Simulation summary

We ran rev-vdW-DF2 on SiH2CH3 adsorbed on Ni/Si-terminated NiSi(111) precovered with 1.9 dmap per nm² (1.54 nm² cell, dmap: 1-dimethylamino-2-propoxide) (remark: the layer has a lower arrangement that the search missed) and found that its minimum Si(ads)-Si(surf) bond distance is 2.35 Å, its C-H bond length of the adsorbed species is 1.10 Å, its C-Si bond length of the adsorbed species is 1.89 Å and its longest Si-H bond length in the adsorbate is 1.51 Å.
We ran rev-vdW-DF2 on SiCl₂SiCl₃ on the Si-terminated (110) surface of Mo₅Si₃ and found that its minimum Si(ads)-Si(surf) bond distance is 2.38 Å, its minimum adsorbate–surface Cl–Mo distance is 2.50 Å, its longest Cl-Si bond length in the adsorbate is 2.51 Å and its Si-Si bond length of the adsorbed species is 2.42 Å.